* ScZrCoZn (F-43m, #216), point defect Ta<sub>Sc</sub>, on 1 of 8 sublattice sites: r2SCAN density of electronic states g(E) within roughly 0.4 eV on either side of the Fermi level 0.582 states/eV per atom, spin polarisation in the vicinity of the Fermi level 27.21 %, net spin magnetic moment per cell 5.974 μ_B, maximum atom-resolved spin moment 1.665 μ_B
* Cd<sub>2</sub>ZnS<sub>2</sub>Se (P3m1, #156), point defect F<sub>i</sub><sup>0</sup>, 24-atom simulation cell: r2SCAN (remark: doubtful: the moment doesn't fit the electron count, so bands are partly filled on this k-mesh) net spin magnetic moment per cell 0.556 μ_B, maximum atom-resolved spin moment 0.071 μ_B
* RhPtNiGa (F-43m), (110) surface, 6.3 Å film: HSE06 (remark: doubtful: the cells may be in different spin or electronic states, so their differences needn't come from the stated change) net magnetization 0.44 μ_B/atom
* MgYPt<sub>2</sub>, (110) thin film, t ≈ 7 Å, outermost Mg atoms replaced with Al: r2SCAN (remark: doubtful) work function Φ 3.68 eV
* La<sub>3</sub>Pt<sub>2</sub>NiIn<sub>3</sub> (P31m, #157), point defect In<sub>i</sub><sup>0</sup>, relative to the pure elements, supercell of 27 atoms: HSE06 (remark: doubtful: it includes the strain energy of another functional's geometry) energy of formation 2.58 eV
* MnCo<sub>4</sub>Ni<sub>8</sub> (C2/m, #12): MEAM (force field) (remark: without LO-TO splitting) ω<sub>max</sub>(Γ) 309 cm^-1
* Ru3IrNiAl5 (P4mm, #99): LDA density of electronic states g(E) within roughly 0.4 eV on either side of the Fermi level 0.503 states/eV per atom
* Hf<sub>2</sub>AlN(11-20) slab (R-3m, #166), 9.5 Å thin film: r2SCAN work function Φ 3.34 eV
* Fe2CoNi4 (I4/mmm): MEAM (force field) bulk modulus B 189 GPa
* ordered Ta<sub>0.25</sub>Nb<sub>0.75</sub>Al<sub>3</sub> (P2/m, #10): r2SCAN+SOC density of electronic states g(E) within roughly 0.4 eV on either side of the Fermi level 0.157 states/eV per atom
* Ti<sub>3</sub>Ni<sub>5</sub> (P4/mmm, #123): r2SCAN cell parameter a 3.073 Å, unit-cell parameter c 10.56 Å, density ρ 7.277 g/cm3, average nearest-neighbor distance ⟨d<sub>NN</sub>⟩ 2.504 Å, shortest interatomic contact 2.462 Å
* Li<sub>2</sub>Cu<sub>2</sub>TiS<sub>4</sub> (I-42m, #121): r2SCAN cell parameter a 5.502 Å, unit-cell parameter c 11.27 Å